clean Ru(0001), Co(CO)3(NO) adsorbed, 1.01 nm² cell; rev-vdW-DF2//r2SCAN+rVV10 (remark: this method missed its lab check on desorption); molecular adsorption energy, E(surface + molecule) − E(surface) − E(molecule): -3.54 eV
amorphous SiO2 with 4.1 OH per nm², bis(cyclopentadienyl)dihydridomolybdenum adsorbed on a full inhibitor layer of acetic acid (bound by AcOH + OH* → C2H3O2* + H2O; 3.4 per nm²), 1.45 nm² cell; r2SCAN+rVV10 (remark: not checked against measurements; one patch of a glass that a learned potential made; the slab has a lower form); molecular adsorption energy, E(surface + molecule) − E(surface) − E(molecule): -0.75 eV
amorphous HfO2 with 6.7 OH per nm², tris(cyclopentadienyl)lanthanum adsorbed on a full inhibitor layer of aniline (bound by aniline + OH* → C6H6N* + H2O; 4.2 per nm²), 1.19 nm² cell; rev-vdW-DF2//r2SCAN+rVV10 (remark: not checked against measurements; one patch of a glass that a learned potential made); molecular adsorption energy, E(surface + molecule) − E(surface) − E(molecule): -0.76 eV
clean Cu(110), tricarbonyl(trimethylenemethane)ruthenium adsorbed on a full inhibitor layer of aniline (bound by aniline → C6H6N* + ½ H2; 3.7 per nm²), less one molecule per cell,, 1.08 nm² cell; optB88-vdW//r2SCAN+rVV10 (remark: not checked against measurements); molecular adsorption energy, E(surface + molecule) − E(surface) − E(molecule): -0.85 eV
clean W(110), dichlorobis(cyclopentadienyl)hafnium adsorbed on a full inhibitor layer of butanethiol (bound by BuSH → C4H9S* + ½ H2; 6.1 per nm²), less one molecule per cell,, 1.48 nm² cell; optB88-vdW//r2SCAN+rVV10 (remark: not checked against measurements; the reference layer relaxed to a lower form); molecular adsorption energy, E(surface + molecule) − E(surface) − E(molecule): -0.84 eV
W-terminated WC(0001), bare, tetrakis(dimethylamido)hafnium adsorbed on a full inhibitor layer of aniline (bound by aniline → C6H6N* + ½ H2; 3.4 per nm²), less one molecule per cell,, 0.88 nm² cell; optB88-vdW//r2SCAN+rVV10 (remark: not checked against measurements; crowded by its periodic images; the layer has a lower form); molecular adsorption energy, E(surface + molecule) − E(surface) − E(molecule): -1.37 eV
bare TiN(100) surface, MoCl5 adsorbed on a full inhibitor layer of methanesulfonic acid (bound by MeSO3H → CH3SO3* + ½ H2; 5.6 per nm²), less one molecule per cell,, 1.78 nm² cell; rev-vdW-DF2//r2SCAN+rVV10 (remark: not checked against measurements; the adsorbed precursor is ionized, so this holds only at about one per cell); molecular adsorption energy, E(surface + molecule) − E(surface) − E(molecule): -1.10 eV
Cu2O(100) with 5.6 bridging OH per nm² (a model of copper's native oxide), carrying the product of Mo(cht)(CO)3 → Mo(cht)(CO)2* + CO, H2 adsorbed, 1.43 nm² cell; rev-vdW-DF2//r2SCAN+rVV10 (remark: not checked against measurements; the reference surface relaxed to a lower form); molecular adsorption energy, E(surface + molecule) − E(surface) − E(molecule): -0.09 eV
bare Mo(110), MoO2Cl2 adsorbed on a full inhibitor layer of (dimethylamino)dimethyl(3,3,3-trifluoropropyl)silane (bound by SiMe2(C2H4CF3)(NMe2) → SiC7H15NF3* + ½ H2; 2.0 per nm²), less one molecule per cell,, 1.54 nm² cell; rev-vdW-DF2//r2SCAN+rVV10 (remark: not checked against measurements); molecular adsorption energy, E(surface + molecule) − E(surface) − E(molecule): -5.02 eV
OH-covered wurtzite CoO(0001) (5.7 bridging OH/nm²) as a model for the native oxide on Co, H2 adsorbed on a full inhibitor layer of 3-hexyne (bound by hexyne + H* → C6H11*; 2.8 per nm²), 1.40 nm² cell; optB88-vdW//r2SCAN+rVV10 (remark: r2SCAN+rVV10 missed its lab check on layers' densities and losses; this method nearly closes the oxide's gap); molecular adsorption energy, E(surface + molecule) − E(surface) − E(molecule): -0.08 eV
bare Pt(111), (cyclopentadienyl)tris(dimethylamido)hafnium adsorbed, 1.07 nm² cell; rev-vdW-DF2//r2SCAN+rVV10 (remark: this method missed its lab check on desorption; its electronic state is in doubt); molecular adsorption energy, E(surface + molecule) − E(surface) − E(molecule): -2.57 eV
Si(100)(2×1) saturated with one NH2/H pair per dimer (all NH2 on one side of the row), tricarbonyl(2,3-dimethylbutadiene)ruthenium adsorbed, 1.18 nm² cell; optB88-vdW//r2SCAN+rVV10 (remark: not checked against measurements); molecular adsorption energy, E(surface + molecule) − E(surface) − E(molecule): -0.77 eV